crystal, symmetry, method, result
Sc3AuGa3, "Imm2, no. 44", r2SCAN meta-GGA, magnetic moment per atom 0.1 μB/atom
Ba2HgS5, "Pnma, no. 62", r2SCAN+rVV10, 5p-projected electron count per Ba site in the occupied bands 6.0; occupied Ba 5p band center relative to the valence band maximum -11.95 eV; 5d-projected electron count per Hg site in the occupied bands 9.9; occupied Hg 5d band center relative to the valence band maximum -6.44 eV; 3p-projected electron count per S site in the occupied bands 4.8; occupied S 3p band center relative to the valence band maximum -2.32 eV
C9H12N2O3, P-1, r2SCAN+rVV10, average Bader volume of C 8.3 Å3; average Bader volume of H 6.3 Å3; average Bader volume of O 16.6 Å3; average Bader volume of N 14.3 Å3
TbIr2Ge2, "P4/nmm, no. 129", r2SCAN meta-GGA, incompressibility 177 GPa
Na2HgZnBr6, "R32, no. 155", r2SCAN+rVV10, electron DOS effective mass 0.54 m_e; effective density of states in the conduction band at 300 K 9.9e+18 cm⁻³; energy of the next conduction band above the lowest one 1.58 eV; hole effective mass mh* 1.7 m_e; mh* (DOS) 3.8 m_e; valence band effective density of states Nv at 300 K 1.8e+20 cm⁻³
SrPd9Ge2, "I4_1/amd, no. 141", r2SCAN meta-GGA, Ge quadrupolar coupling constant CQ (absolute value) 33.0 MHz; Ge NQR frequency ν_NQR (highest line) 5.49 MHz
Mn5Sn7, "I4mm, no. 107", r2SCAN meta-GGA, intraband plasma frequency 2.91 eV; rms electron group velocity at EF 3.72 ×10⁵ m/s; λ × ρ0 23.7 ×10⁻¹⁶ Ω m²; min. plasma freq. 2.50 eV; largest intraband plasma frequency 3.60 eV; figure of merit ρλ along the optimal transport axis 17.2 ×10⁻¹⁶ Ω m²
NH4BH4, Pma2, r2SCAN+rVV10, average QTAIM charge of N -1.15 e; average QTAIM charge of H -0.08 e; average QTAIM charge of B 1.79 e
Cs3Sr2PaS6, "C2/m, no. 12", r2SCAN+rVV10, strontium electric field gradient (Vzz) 3.33 ×10²¹ V/m²; quadrupole asymmetry parameter for strontium 0.18; Sr quadrupolar coupling constant CQ (absolute value) 24.6 MHz; Sr NQR frequency ν_NQR (highest line) 4.08 MHz; protactinium electric field gradient (Vzz) 6.48 ×10²¹ V/m²; quadrupole asymmetry parameter for protactinium 0.30
rocksalt CaS, "Fm-3m, no. 225", r2SCAN meta-GGA, energy separation ΔE to the next valence band 0.00 eV
Mg2RuZn6, C2/m, r2SCAN meta-GGA, "CIELAB lightness L* 82; a* 2; b* value -2; CIE 1976 a,b chroma 3"
La4O4BrCl3, "P4mm, no. 99", r2SCAN meta-GGA, shortest La–O distance 2.38 Å; shortest La–Cl distance 3.15 Å; shortest La–Br distance 3.29 Å
Ba3Cu2Zn, "P4/mmm, no. 123", r2SCAN meta-GGA, incompressibility 25 GPa
Y4InAlO, "Cmcm, no. 63", r2SCAN meta-GGA, shear modulus 42.4 GPa; Young's modulus of elasticity 106 GPa; Poisson's ratio 0.25; D_calc 4.93 g/cm³; modulus of hydrostatic compression 69.3 GPa; AU 0.40
CoVO3, "P-1, no. 2", HSE06 hybrid DFT, calculated Eg 2.7 eV
SrNi2Sn2O7, "I4/mmm, no. 139", r2SCAN+U, strontium electric field gradient (Vzz) -2.55 ×10²¹ V/m²; quadrupole asymmetry parameter for strontium 0.01; Sr quadrupolar coupling constant CQ (absolute value) 18.8 MHz; Sr NQR frequency ν_NQR (highest line) 3.14 MHz; nickel electric field gradient (Vzz) 2.16 ×10²¹ V/m²; quadrupole asymmetry parameter for nickel 0.01
C30H20Cl2, P-1, HSE06 hybrid DFT, calculated minimum direct band gap 2.30 eV; calculated E_gap with SO coupling 2.21 eV
RhRuSe4, P21/c, r2SCAN meta-GGA, volume 18 Å³ per atom
Rb5AmO4, "Pmmn, no. 59", r2SCAN+rVV10, electron DOS effective mass 0.61 m_e; effective density of states in the conduction band at 300 K 1.2e+19 cm⁻³; CB1–CB2 separation within the CBM spin channel 0.25 eV; mh* (DOS) 22 m_e; valence band effective density of states Nv at 300 K 2.6e+21 cm⁻³; E(VB) − E(VB−1) in the spin channel of the valence-band maximum 0.00 eV
KSb2Se4, "P-1, no. 2", r2SCAN+rVV10, energy separation ΔE to the next valence band 0.27 eV
ScV2Ru3, "P4/mmm, no. 123", r2SCAN meta-GGA, shortest V–Ru distance 2.56 Å; shortest Sc–Ru distance 2.77 Å
LiCdNp2O8, "C2/m, no. 12", r2SCAN meta-GGA, calculated Eg (insulating spin channel) 1.76 eV
Sc3Mg3Rh2, "P-62m, no. 189", r2SCAN meta-GGA, Im ε_inter at ħω = 0.5 eV 89; Im ε_inter at ħω = 0.75 eV 52; Im ε_inter at ħω = 1 eV 43; Im ε_inter at ħω = 1.25 eV 28; Im ε_inter at ħω = 1.5 eV 20; Im ε_inter at ħω = 2 eV 15
AlCrAsO6, "P-31c, no. 163", r2SCAN+U, μ_0M_s 0.28 T; Fermi-level spin polarization 100 %